Q: What does r²SCAN give for NiScGe (Pnma, no. 62)?
A: The spectral width of the hyperbolic region is 0.00 eV, the metric chroma (C*) is 3, the lightness L* is 73, the a* is 2, the yellowness (b*) is 2 and the smallest principal value of ħω_p is 2.84 eV.

Task: estimate the r²SCAN result for AlMg4Sc3 (Immm, no. 71).
Answer: spectral width of the hyperbolic region 0.00 eV, metric chroma (C*) 7, lightness L* 85, a* -2, yellowness (b*) 7 and smallest principal value of ħω_p 2.80 eV

Q: What does r²SCAN give for C14 Fe2Sc?
A: The spectral width of the hyperbolic region is 0.00 eV, the metric chroma (C*) is 4, the lightness L* is 80, the a* is 0.00, the yellowness (b*) is 4 and the smallest principal value of ħω_p is 2.72 eV.

Task: estimate the r²SCAN+rVV10 result for TaZr4N4 (I4/m, no. 87).
Answer: spectral width of the hyperbolic region 0.00 eV, metric chroma (C*) 5, lightness L* 84, a* -1, yellowness (b*) 5 and smallest principal value of ħω_p 2.86 eV

Task: estimate the r²SCAN result for ZrCoP (Pnma).
Answer: spectral width of the hyperbolic region 0.00 eV, metric chroma (C*) 2, lightness L* 76.1, a* 2, yellowness (b*) 2 and fraction of incident solar radiation absorbed by a flat surface 46 %

Task: estimate the r²SCAN result for In7Pt4La3 (C2/m, no. 12).
Answer: spectral width of the hyperbolic region 0.00 eV, metric chroma (C*) 9, lightness L* 81, a* 0.00, yellowness (b*) 9 and smallest principal value of ħω_p 2.30 eV

Q: What does r²SCAN give for TlPt5P (P4/mmm, no. 123)?
A: The spectral width of the hyperbolic region is 0.00 eV, the metric chroma (C*) is 2, the lightness L* is 81, the a* is -2, the yellowness (b*) is 1 and the smallest principal value of ħω_p is 3.29 eV.

Q: What does r²SCAN give for Bi3Sc4Se (Cmmm, no. 65)?
A: The spectral width of the hyperbolic region is 0.00 eV, the metric chroma (C*) is 2, the lightness L* is 71, the a* is 0.00, the yellowness (b*) is -2 and the smallest principal value of ħω_p is 3.11 eV.

Task: estimate the r²SCAN result for Al6Zn3La2 (P-62m, no. 189).
Answer: spectral width of the hyperbolic region 0.00 eV, metric chroma (C*) 2, lightness L* 83, a* 2, yellowness (b*) -1 and smallest principal value of ħω_p 2.90 eV

Task: estimate the r²SCAN+rVV10 result for La2NiZn (P21/m).
Answer: spectral width of the hyperbolic region 0.00 eV, metric chroma (C*) 3, lightness L* 80, a* -1, yellowness (b*) 3 and smallest principal value of ħω_p 2.15 eV

Task: estimate the r²SCAN+rVV10 result for InSc2S (R-3m, no. 166).
Answer: spectral width of the hyperbolic region 0.00 eV, metric chroma (C*) 10, lightness L* 79, a* -1, yellowness (b*) 10 and smallest principal value of ħω_p 3.12 eV

Task: estimate the r²SCAN result for Al4Zn2Na (Cmmm, no. 65).
Answer: spectral width of the hyperbolic region 0.00 eV, metric chroma (C*) 3, lightness L* 89, a* 0.00, yellowness (b*) -3 and smallest principal value of ħω_p 4.75 eV